DFT results

CaLaHgAuO4 (P2/m) was studied in r²SCAN, where its shear modulus equals 23 GPa and its Young's modulus equals 64 GPa.
Ge2 Ir8 Mg1 Rb2 Sc5 (I4/mmm) was studied in r2SCAN+rVV10, where its density equals 10.14 g/cm³, its energy above competing phases equals 116 meV/atom, its cohesive energy equals 5.88 eV/atom and its states at Fermi level equals 0.43 per eV per atom.
Within r²SCAN, the (221) surface plane of L12 triiron aluminide is found to have a surface energy of 2.40 J/m2.
Within r²SCAN, Cu12Sb4Se13 (I-43m) (remark: the magnetic order is undecided) is found to have a largest atomic moment of 0.14 μB, a magnetisation of 0.03 T, a size of the spin polarisation at Fermi level of 47 % and a lead of parallel spins over the best other order of 4 meV per magnetic atom.